Y2Cu3Zn (Cm, No. 8) | r2SCAN | real part of the dielectric function at 633 nm -11 | Im(ε) at 633 nm 14